First-principles data

reaction in water in which peracetic acid oxidizes the Si–Si bond of SiH₂(OH)–SiH₂F (a molecular model of silicon), extra explicit H2O: 3, etchant: 1 mol/L, reaction type: multistep oxidation by ωB97M-V/SMD//B3LYP-D4 (remark: this method missed its lab check; in ωB97M-V/SMD it lies below a neighboring minimum, so is no barrier from that side) -> Gibbs energy of the first transition state relative to the separated reactants (Si-O forms and H transfer, 25 °C) 24.9 kJ/mol
substitutional Zn at the Ta site 3.3 Å below the Si-terminated TaSi₂(101̄2) surface by rev-vdW-DF2 -> height of Zn above the clean surface's top atoms -3.35 Å, displacement of Zn from the lattice site 0.19 Å, distance from Zn to the nearest Si 2.51 Å, Bader charge of Zn 0.22 e, largest displacement of a host atom 0.20 Å
clean Cu(111) surface, band of the N-C stretch of C bonded to two C and N (mixed with the skeletal bend at C bonded to two C and N; C-C stretch of CH bonded to two C; one mode per cell) at the reacting site after the step aniline → NHPh* + H* (aniline dissociates at a bond to H), lateral cell size 0.9 nm² by rev-vdW-DF2 (remark: the product may have lower forms) -> mean length of the stretching bonds 1.415 Å
beta-silicon nitride, S_N defect, lowest formation energy configuration for each q by HSE06 (remark: not checked against measurements) -> relaxation volume (charge -3, Fermi level at the valence band top) 2.1 Å³, relaxation volume (charge -3, Fermi level at the conduction band bottom) -4.6 Å³, slope of the formation energy with tensile biaxial strain in the (001) plane (charge -3, Fermi level at the valence band top) 211 meV/%, slope of the formation energy with tensile strain under uniaxial stress along [100] (charge -3, Fermi level at the valence band top, minimum over orientations) 4 meV/%, slope of the formation energy with tensile strain under uniaxial stress along [100] (charge -3, Fermi level at the valence band top, maximum over orientations) 116 meV/%
rearranged form of bare monoclinic HfO2(001), after replacing 8.5 O per nm² by S, reaction O(surface) + H2S(g) → S(surface) + H2O(g), lateral cell area of 1.05 nm² by r²SCAN+rVV10 (remark: not checked against measurements; a rebuilt layer, which a real surface needn't reach) -> mean reaction energy (from zero up to this coverage) 0.22 eV, mean reaction energy (from 5.7 per nm² up to this coverage) 0.81 eV
the gas-phase reaction CoH(CO)4 → Co(CO)4 + H by a collision-limit estimate on ωB97M(2)//PBE0-D3(BJ) (remark: not checked against measurements; far from the other functionals) -> log10 of an upper bound on the high-pressure rate constant in s⁻¹ (200 °C) -17.3, log10 of an upper bound on the high-pressure rate constant in s⁻¹ (300 °C) -11.3, log10 of an upper bound on the high-pressure rate constant in s⁻¹ (400 °C) -7.0
monoclinic P21/c ZrO₂ with 6.25% cation-site Gd doping and 1.56% of O sites vacant for charge compensation, epitaxially strained to the (001) plane of the polar phase at +2% biaxial strain, in its own lowest-energy orientation, single Zr₃₀Gd₂O₆₃ SQS by LDA (remark: not checked against measurements) -> energy relative to the polar Pca21 film -59.4 meV per formula unit
dissociation of adsorbed CH₃C(CH₂)NC(CH₃)NCCH₂ into adsorbed CH₂C(CH₂)NC(CH₃)NCCH₂ and an adsorbed H atom on Ni-terminated δ-Ni₂Si(100) (axes b < a < c) by harmonic transition-state theory on rev-vdW-DF2 (remark: this method missed its lab check on barriers) -> log10 of the forward rate constant in s⁻¹ (200 °C) 6.4, log10 of the forward rate constant in s⁻¹ (300 °C) 7.5, log10 of the forward rate constant in s⁻¹ (400 °C) 8.2, log10 of the backward rate constant in s⁻¹ (300 °C, per site at unit coverages) 8.8, log10 of the reaction probability per collision from the gas (300 °C) 0.0
α-Al₂O₃(0001), hydroxylated, 15.3 bridging OH groups/nm², reaction O-H* + O-SiCl3* → (O)2SiCl2* + HCl (later ligand exchange; following O-H* + SiCl4 → O-SiCl3* + HCl; the grafted Si is bonded to one O of the surface), 1.37 nm² slab cell by ωB97M-V//r²SCAN+rVV10 (remark: r2SCAN+rVV10 missed its lab check on barriers) -> activation barrier 0.76 eV, reverse barrier (from the adsorbed products) 0.33 eV, overall barrier (largest rise from any state to a later one, desorption included) 0.88 eV
surface reaction CHC(CF₃)O_ads → CC(CF₃)O_ads + H_ads on single-crystal Rh(211) by RPBE//rev-vdW-DF2 -> activation barrier from the adsorbed reactant 0.36 eV
gas-phase electron-impact dissociative ionization e + SiFClBrI → SiClBrI⁺ + F + 2e by B2GP-PLYP-D3(BJ)//ωB97X-D3(BJ) (remark: not checked against measurements) -> thermochemical threshold energy at 0 K 13.78 eV
Hf₀.₅Zr₀.₅O₂ in the antipolar Pbca structure, dual-substituted on the cation sublattice with 3.12% La and 3.12% Ta, cell and ions relaxed to zero stress, single Hf₁₅Zr₁₅LaTaO₆₄ SQS cell by r²SCAN+rVV10 -> volume per cation site 33.53 Å³
gaseous SF2, name: sulfur difluoride by binary-encounter-Bethe (BEB) theory on Hartree-Fock orbitals with an ωB97M-V threshold (remark: not checked against measurements) -> electron energy at the peak of the ionization cross section 98 eV
gas-phase reaction MoO₂I₂ + SiH₃N(CH₃)₂ → MoO₂(N(CH₃)₂)I + SiH₃I by ωB97X-D3(BJ) -> Mo-I distance (reacting bond in the first reactant) 2.57 Å, Mo-I Mayer bond order (reacting bond in the first reactant) 1.12, Hirshfeld charge on the Mo in the first reactant 0.75 e, Si-N distance (reacting bond in the second reactant) 1.72 Å, Si-N Mayer bond order (reacting bond in the second reactant) 1.11, Hirshfeld charge on the Si in the second reactant 0.34 e
lone Sc adatom on suspended monolayer graphene with a Stone-Wales defect, activated state for permeation through the membrane by r²SCAN+rVV10 -> distance from the sheet's mid-plane 0.36 Å, Bader charge of Sc 1.76 e, Hirshfeld moment of Sc 0.05 μB, net spin moment 1 μB, shortest Sc-C distance 2.01 Å, deformation energy of the sheet 8.50 eV
Ru₂Si [Pnma, #62], off-stoichiometric, +0.2 at.% Si by RPBE + transition-state theory with r²SCAN vibrations (remark: the same calculation in r2SCAN missed its lab check on diffusion in compounds; a lower path may exist) -> Arrhenius activation energy at 300 °C of the net-transport (not tracer) diffusivity of Si (along b) 1.98 eV, log10 of the net-transport (not tracer) diffusivity of Si in cm²/s at 100 °C (along b) -32.7, log10 of the net-transport (not tracer) diffusivity of Si in cm²/s at 300 °C (along b) -23.3, log10 of the net-transport (not tracer) diffusivity of Si in cm²/s at 400 °C (along b) -20.7
asymmetric 52.2° grain boundary (3 -4 0)/(2 -11 10) (Σ75) in bcc Ta by PBEsol (remark: not checked against measurements; may depend on the cell's size) -> grain boundary energy 1.33 J/m²
gas-phase reaction Zr(hmds)(OMe)3 → Zr(OMe)3 + hmds, hmds: bis(trimethylsilyl)amido by a collision-limit estimate on CCSD(T)//PBE0-D3(BJ) (remark: not checked against measurements) -> log10 of an upper bound on the high-pressure rate constant in s⁻¹ (200 °C) -28.9, log10 of an upper bound on the high-pressure rate constant in s⁻¹ (300 °C) -20.1, log10 of an upper bound on the high-pressure rate constant in s⁻¹ (400 °C) -13.9
CaPtGe [Pnma, #62], r²SCAN meta-GGA geometry, axes labelled c, a, b from longest to shortest by r²SCAN + spin-orbit coupling + Boltzmann transport with a constant relaxation time (remark: the same calculation in r2SCAN missed its lab check on Hall coefficients for a constant mean free path; a component's sign depends on the scattering that is assumed) -> ordinary weak-field Hall coefficient at 295 K (negative if electron-like) (field along a) 6.24 ×10⁻¹⁰ m³/C, ordinary weak-field Hall coefficient at 295 K (negative if electron-like) (field along b) -1.44 ×10⁻¹⁰ m³/C, ordinary weak-field Hall coefficient at 295 K (negative if electron-like) (field along c) -0.348 ×10⁻¹⁰ m³/C, ordinary weak-field Hall coefficient at 295 K (negative if electron-like) (averaged over directions) 1.49 ×10⁻¹⁰ m³/C
the second transition state in the aqueous cleavage of the Si-O bond of Si(OH)3-OSi(OH)3 (a cluster model of SiO2) by water (helped by H3PO4), 3 further explicit waters, etchant at 1 mol/L, associative path; at this point: H transfer by ωB97M-V/SMD//B3LYP-D4 -> Si-O Wiberg bond order (bond to the leaving group) 0.43, intrinsic atomic orbital charge on the central Si 1.88 e, intrinsic atomic orbital charge on the leaving O -0.90 e
single V atom on freestanding 1H-TaS₂ monolayer with an S divacancy formed by removing the top and bottom S atoms of one column, where the atom settles on the sheet by rev-vdW-DF2 (remark: the same calculation in r2SCAN+rVV10 missed its lab check) -> distance from the sheet's mid-plane 1.95 Å
clean W(110) vs. a-Si₃N₄, σ(NH₂) = 4.3 nm⁻², σ(NH) = 4.3 nm⁻², initial uptake of WCl5 after the inhibitor acetic acid (100 Pa; a full layer wherever it stays), precursor pressure at the surface 10 Pa by transition-state theory on r²SCAN+rVV10 (no better than guessing on published processes) (remark: this method missed its lab check on sticking probabilities; first steps on ideal surfaces, not a film's selectivity; one patch of a glass that a learned potential made; the limits are for a further step that takes 1 s or no time; the slab has a lower form; this approach missed its lab check on selectivity; uptake on Si3N4 may be too low; uptake on W(110) may be too low) -> lower limit of log10 of the uptake rate on W(110) over that on Si3N4 (250 °C) -23.4, lower limit of log10 of the uptake rate on W(110) over that on Si3N4 (400 °C) -18.2, upper limit of log10 of the uptake rate on W(110) over that on Si3N4 (250 °C) -19.2, upper limit of log10 of the uptake rate on W(110) over that on Si3N4 (400 °C) -14.7
a free-standing (10-10) film of 6 cation layers cut from wurtzite (P63mc) ZnO, 2×1 cell, with 1 × (O added as a peroxide) on each face per 34 Å² cell by LDA on r²SCAN+rVV10 geometries (remark: not checked against measurements) -> surface energy (mean of both faces, relative to the crystal and free O2 at 0 K) 1.5 J/m², energy relative to the bulk wurtzite (P63mc) phase and free O2 at 0 K 258.9 meV per cation, energy change from the bare film (per O added as a peroxide, taking up O2, negative if favorable) 0.730 eV, magnitude of the difference between its faces' vacuum levels 0.00 eV
4H-silicon carbide [P6₃mc, #186], O_C–O_C complex, 4H polytype, charge +1, spin 1/2, on the hexagonal site of C and the hexagonal site of C, about C1 symmetry, nucleus: O with 2 Si at 1.68 to 1.71 Å, part of the defect, 2.32 Å from the atom with the most spin by r²SCAN on HSE06 geometries (remark: this charge is never the stable one) -> net spin on the atom (in its Voronoi cell) 0.079 electrons
Pt(111) with 0.9×10¹⁴ F/cm² on its terrace, etch step *PtF5 + *F → PtF6(g) (the Pt is an adatom, and takes F from the terrace), lateral cell area of 1.07 nm² by rev-vdW-DF2//r²SCAN+rVV10 (remark: not checked against measurements; its electronic state is in doubt; other bonds change too) -> reaction energy (to the adsorbed products, before desorption) 0.11 eV
additional H adatom on Ru(0001) already carrying 10.1 H atoms/nm², simulation cell of 1.59 nm² in the surface plane by rev-vdW-DF2 (remark: this method missed its lab check on clean surfaces; the search may have missed a lower arrangement of the layer) -> formation energy (against H2(g)) -0.54 eV
splitting of the Ge-H bond of the SiGe model compound Ge(SiH₃)F₂-H by the F⁻ anion in water, 3 extra explicit H2O, [etchant] = 1 M, associative alternative to the lowest pathway found by ωB97M-V/SMD//B3LYP-D4 (remark: this method missed its lab check; rough, as a constrained structure stands in for a saddle; ωB97M-V's barriers for Ge and SiGe are far above those from measured etch rates) -> Gibbs energy barrier at 25 °C (largest rise from the reactants or any minimum reached first) 142.2 kJ/mol
bare CoSi2(111), ending in a Si-Co-Si trilayer, N atom (bonded to 2 C and Si) of intact adsorbed SiH(NMe2)3, coverage 0.91 per nm² by r²SCAN on r²SCAN+rVV10 geometries (remark: at best metastable, as a reacted form is lower) -> Bader charge of N (ground state) -1.58 e
dissociative electron attachment to gas-phase HfF₃(NH₂) forming NH₂⁻ and HfF₃ by B2GP-PLYP-D3(BJ)//ωB97X-D3(BJ) (remark: not checked against measurements) -> thermochemical threshold energy at 0 K 3.99 eV
MgO [Fm-3m], interstitial F, charge -1, no free-carrier scattering, 1e20 defects/cm³ by PBEsol (partly with r²SCAN force constants) + T-matrix and Boltzmann transport (remark: the same calculation in r2SCAN missed its lab check on dopants that give free carriers; the defect's scattering is probably a little low; may not be converged in the phonon mesh) -> lattice thermal conductivity at 300 K (with only the defect's force-constant change, as if it had no mass) 34.9 W/(m K)
Cl at the metal/ceramic-type coincidence boundary joining Ir(111) to the Si-terminated (111) face of 3C-SiC, areal solute density 1/0.77 nm⁻², commensurate 4:3 surface cells, θ = 30°, ε(SiC) = 1.9%, 1.9% by r²SCAN (remark: not checked against measurements; an idealized interface, with no sites tried inside the SiC) -> segregation energy from a substitutional site in bulk Ir (negative if bound) (most stable site) -2.02 eV
diamond cubic Si [Fd-3m], In on Si's site, charge -1, no free-carrier scattering, 1e20 defects/cm³ by PBEsol (partly with r²SCAN force constants) + T-matrix and Boltzmann transport (remark: the same calculation in r2SCAN missed its lab check on dopants that give free carriers) -> reduction of the lattice thermal conductivity at 300 K 53 %, added thermal resistivity at 300 K 8.6 m K/kW